Calculated properties

I-42d cadmium tin arsenide (110)/P-4m2 CdZnTe2(112) [zincblende (110)], lattice match 2 was studied in r²SCAN+rVV10, where its reversible work per unit area to separate the interface into two free surfaces equals 0.99 J m-2, its distance between the closest film and substrate atoms equals 2.42 Å and its interfacial dipole shift equals -0.03 eV.

the interface between iridium(111) and Pb-terminated lead titanate (100) was studied in r²SCAN+rVV10 (remark: this method failed a lab check: a work of adhesion's change between two substrates), where its reversible work per unit area to separate the interface into two free surfaces equals 1.03 J m-2, its min(W_sep, 2γ_metal) equals 1.03 J m-2 and its θc equals 130 deg.

Within r²SCAN+rVV10, P63/mmc La(0001) on P-6m2 NbN(10-11) is found to have a work per unit area to separate the interface into two free surfaces of 2.63 J m-2, a shortest nearest-neighbor distance across the interface of 2.70 Å and a work function difference (La minus NbN) of -0.32 eV.

Within r²SCAN+rVV10, Pm-3m Ni3Ge(100)/I4/mcm dimolybdenum boride (001) is found to have a work per unit area to separate the interface into two free surfaces of 6.66 J m-2, a shortest nearest-neighbor distance across the interface of 2.08 Å and a work function difference (Ni3Ge minus Mo2B) of 0.06 eV.

Within r²SCAN+rVV10, P-6m2 LiPd(10-11) on C2/c CaGa4O7(100) (remark: this method failed a lab check: work of separation) is found to have a work per unit area to separate the interface into two free surfaces of 2.40 J m-2.

Cc Cu2SiS3(010)/Pbcm thallium fluoride (100) was studied in r²SCAN+rVV10, where its work per unit area to separate the interface into two free surfaces equals 0.21 J m-2, its shortest nearest-neighbor distance across the interface equals 3.48 Å and its interface dipole potential step ΔV equals -0.05 eV.

I41/a SrZnF4(112)/Pnma Cd2GeAs4(001) was studied in r²SCAN+rVV10, where its work per unit area to separate the interface into two free surfaces equals 0.62 J m-2, its shortest nearest-neighbor distance across the interface equals 2.27 Å and its interface dipole potential step ΔV equals -0.58 eV.

Within r²SCAN+rVV10, I4/mmm Bi2O2Se(112) on I4/mmm BaO2(110) is found to have a work per unit area to separate the interface into two free surfaces of 0.62 J m-2, a shortest nearest-neighbor distance across the interface of 2.44 Å and an interface dipole potential step ΔV of 1.30 eV.

Bi(0001) on NaF(001) (rock salt structure) was studied in r²SCAN+rVV10 (remark: this method failed a lab check: a work of adhesion's change between two substrates), where its reversible work per unit area to separate the interface into two free surfaces equals 0.19 J m-2, its min(W_sep, 2γ_metal) equals 0.19 J m-2 and its θc equals 113 deg.

Within r²SCAN+rVV10, the interface between barium(110) and niobium carbide (001) is found to have a reversible work per unit area to separate the interface into two free surfaces of 1.32 J m-2, a min(W_sep, 2γ_metal) of 0.80 J m-2, a θc of 0 deg and an interface spacing of 2.72 Å.

Within r²SCAN+rVV10, P4/mmm titanium aluminide (101)/I4/mcm pentamolybdenum trisilicide (101) is found to have a work per unit area to separate the interface into two free surfaces of 4.19 J m-2, a shortest nearest-neighbor distance across the interface of 2.57 Å and a work function difference (TiAl minus Mo5Si3) of -0.08 eV.

Re(0001) on CaF2(111) (fluorite structure) was studied in r²SCAN+rVV10 (remark: this method failed a lab check: a work of adhesion's change between two substrates), where its reversible work per unit area to separate the interface into two free surfaces equals 0.56 J m-2, its min(W_sep, 2γ_metal) equals 0.56 J m-2 and its θc equals 146 deg.

the interface between molybdenum(110) and divanadium carbide (111) was studied in r²SCAN+rVV10, where its reversible work per unit area to separate the interface into two free surfaces equals 4.53 J m-2, its min(W_sep, 2γ_metal) equals 4.53 J m-2, its θc equals 70 deg and its interface spacing equals 1.59 Å.

I4/mmm tungsten disilicide (101)/R3m molybdenum disulfide (0001) was studied in r²SCAN+rVV10 (remark: this method failed a lab check: work of separation), where its work per unit area to separate the interface into two free surfaces equals 0.39 J m-2.

Pm-3m TiTc(100)/P212121 arsenic pentoxide (100) was studied in r²SCAN+rVV10 (remark: this method failed a lab check: work of separation), where its work per unit area to separate the interface into two free surfaces equals 6.23 J m-2.

P42/mnm GeO2(100) on P42/nmc ZrO2(100) was studied in r²SCAN+rVV10, where its work per unit area to separate the interface into two free surfaces equals 1.27 J m-2, its shortest nearest-neighbor distance across the interface equals 1.78 Å and its interface dipole potential step ΔV equals 2.21 eV.